First-principles data

An ordered monolayer of the thiol C18H38S (R-SH → RS* + ½ H2, R = octadecyl) on (110) face of bare tantalum (4.35 molecules per nm², 1 per cell) was studied in r2SCAN+rVV10 on rev-vdW-DF2 geometries (remark: not checked against measurements), where its per-molecule reaction energy ΔEr (from the uncoated surface and gaseous reactant, ΔEr < 0 favorable) equals -4.50 eV and its work function of the bare surface equals 5.00 eV.
An ordered monolayer of the carboxylic acid C12H25NO2 (R-COOH → RCOO* + ½ H2, R = 11-aminoundecyl) on bare Cu(100) (5.26 molecules per nm², 2 per cell) was studied in rev-vdW-DF2 (remark: not checked against measurements), where its per-molecule reaction energy ΔEr (from the uncoated surface and gaseous reactant, ΔEr < 0 favorable) equals -1.91 eV, its monolayer formation energy per unit area from the uncoated surface and the gas (negative if favourable) equals -10.0 eV/nm² and its work function of the bare surface equals 4.82 eV.
An ordered monolayer of the thiol C12H23F3S (R-SH → RS* + H*, R = 12,12,12-trifluorododecyl, H* on a surface anion) on bare (-111) surface of the monoclinic polymorph of ZrO2 (2.25 molecules per nm², 1 per cell) was studied in BEEF-vdW on rev-vdW-DF2 geometries (remark: not checked against measurements), where its per-molecule reaction energy ΔEr (from the uncoated surface and gaseous reactant, ΔEr < 0 favorable) equals -1.87 eV.
An ordered monolayer of the sulfonic acid C8H18O3S (R-SO3H → RSO3* + ½ H2, R = octyl) on (111) face of bare iridium (5.24 molecules per nm², 1 per cell) was studied in r2SCAN+rVV10 on rev-vdW-DF2 geometries (remark: not checked against measurements; a thicker slab probably binds a little more strongly), where its per-molecule reaction energy ΔEr (from the uncoated surface and gaseous reactant, ΔEr < 0 favorable) equals -1.72 eV.
Within r2SCAN+rVV10 on rev-vdW-DF2 geometries, an ordered monolayer of the phosphonic acid C11H25O4P (R-PO(OH)2 → RPO3H* + ½ H2, R = 11-hydroxyundecyl) on bare (110) surface of RuAl (3.19 molecules per nm², 2 per cell) (remark: not checked against measurements; r2SCAN+rVV10's magnetism here may be an artefact) is found to have a per-molecule reaction energy ΔEr (from the uncoated surface and gaseous reactant, ΔEr < 0 favorable) of -3.01 eV and a work function of the bare surface of 4.82 eV.
An ordered monolayer of the phosphonic acid C7H9O3P (R-PO(OH)2 → RPO3H* + H*, R = benzyl, H* on a surface anion) on bare (10-10) surface of GaN (2.43 molecules per nm², 2 per cell) was studied in r2SCAN+rVV10 on rev-vdW-DF2 geometries (remark: not checked against measurements; protons moved, so the layer isn't quite the equation's product), where its per-molecule reaction energy ΔEr (from the uncoated surface and gaseous reactant, ΔEr < 0 favorable) equals -6.18 eV.
Within rev-vdW-DF2, an ordered monolayer of the phosphonic acid C2H7O3P (R-PO(OH)2 → RPO3H* + ½ H2, R = ethyl) on (111) face of bare aluminum (4.84 molecules per nm², 1 per cell) (remark: not checked against measurements; a thicker slab binds a little more weakly) is found to have a per-molecule reaction energy ΔEr (from the uncoated surface and gaseous reactant, ΔEr < 0 favorable) of -2.52 eV and a monolayer formation energy per unit area from the uncoated surface and the gas (negative if favourable) of -12.2 eV/nm².
Within optB88-vdW on rev-vdW-DF2 geometries, an ordered monolayer of the aminosilane C8H21NSi (O-H* + R-SiMe2(NMe2) → O-SiMe2R* + HNMe2, R = butyl) on hydroxylated rutile SnO2(110), with 4.7 terminal OH and 4.7 bridging OH per nm² (2.33 molecules per nm², 1 per cell) (remark: not checked against measurements; sensitive to the slab's thickness) is found to have a per-molecule reaction energy ΔEr (from the uncoated surface and gaseous reactant, ΔEr < 0 favorable) of -1.15 eV.